First-principles data

| Compound | Symmetry | System | Theory | Remark | Result |
|---|---|---|---|---|---|
| hexagonal AlFeU | #189 | - | TM | doubtful | DOS within ~0.2 eV of E_F 1.655 states/eV per atom; spin polarization near the Fermi level 42.07 %; maximum site-projected spin moment 1.446 Bohr magnetons |
| trigonal TaZrSe₂Te₂ | #164 | under 1.5 GPa | r²SCAN+D3(BJ) | - | DOS within ~0.2 eV of E_F 0.456 states/eV per atom |
| tetragonal Sn₂La₄O | #139 | - | BEEF-vdW | doubtful: the average over energy may be far from the value at the Fermi level itself, and can even change the other way | DOS within ~0.2 eV of E_F 1.257 states/eV per atom |
| tetragonal Sn₂Mn₂Sm | #139 | - | PBEsol+SOC | - | DOS within ~0.2 eV of E_F 2.385 states/eV per atom; maximum site-projected spin moment 5.419 Bohr magnetons; maximum magnitude of the site-projected orbital moment 1.902 Bohr magnetons |
| tetragonal InCuPd₂ | #123 | (110) plane strained biaxially by +2%, remaining dimensions unchanged | DFT-PBEsol | - | DOS within ~0.2 eV of E_F 0.222 states/eV per atom; strain-induced change in total energy 13.00 meV atom⁻¹; ⟨σ_∥⟩ (tension positive) 6.544 GPa |
| Zn3Bi2 | P-3m1 | - | HSE12s | - | DOS within ~0.2 eV of E_F 0.281 states/eV per atom |
| cubic niobium-three-tin | - | +2% (001) biaxial strain | WC | - | DOS within ~0.2 eV of E_F 1.303 states/eV per atom |
| tetragonal Pt₃Hf₂Ca | #123 | - | DFT-HSE06 | - | DOS within ~0.2 eV of E_F 0.398 states/eV per atom |
| cubic TaHf | #221 | (001) plane strained biaxially by -2.25%, remaining dimensions unchanged | DFT (LDA) | - | DOS within ~0.2 eV of E_F 1.630 states/eV per atom; average Fermi velocity 4.872 10⁵ m/s; strain-induced change in total energy 20.77 meV atom⁻¹; ⟨σ_∥⟩ (tension positive) -8.524 GPa |
| monoclinic gadolinium dicarbide | #15 | - | PBEsol+U | - | DOS within ~0.2 eV of E_F 0.259 states/eV per atom; spin polarization near the Fermi level -1.07 %; maximum site-projected spin moment 6.868 Bohr magnetons |
| orthorhombic Zn₅Cu | #65 | lattice parameters set to AgZn₅ values | DFT-r2SCAN | - | DOS within ~0.2 eV of E_F 0.305 states/eV per atom |
| orthorhombic PdTbC₂ | #38 | lattice parameters set to TbNiC₂ values | DFT-r2SCAN | - | DOS within ~0.2 eV of E_F 0.665 states/eV per atom; average Fermi velocity 1.757 10⁵ m/s; spin polarization near the Fermi level -65.20 %; maximum site-projected spin moment 5.885 Bohr magnetons |
| orthorhombic Co₂TaB₄ | #71 | - | DFT-r2SCAN | - | DOS within ~0.2 eV of E_F 0.246 states/eV per atom; G_H 213.8 GPa; VRH Young's modulus 522.4 GPa; Hill-averaged Poisson ratio 0.222; polycrystalline longitudinal sound velocity 7.842 km s⁻¹; polycrystalline transverse sound velocity 4.689 km s⁻¹ |
| rhombohedral ordered CGe₀.₅Si₀.₅ | #160 | -1% (0001) biaxial strain | rev-vdW-DF2 | - | DOS within ~0.2 eV of E_F 0.229 states/eV per atom; strain-induced change in total energy 3.131 meV atom⁻¹; ⟨σ_∥⟩ (tension positive) -4.099 GPa |
| Ta5Ru | Cmmm | +3% shear strain between [010] and [100] | revTPSS | - | DOS within ~0.2 eV of E_F 0.755 states/eV per atom |
| W | Im-3m | -1% uniaxial strain along [110] | DFT-PBEsol | - | DOS within ~0.2 eV of E_F 0.460 states/eV per atom; average Fermi velocity 8.083 10⁵ m/s; strain-induced change in total energy 2.252 meV atom⁻¹; σ_uniaxial (tensile > 0) -4.260 GPa |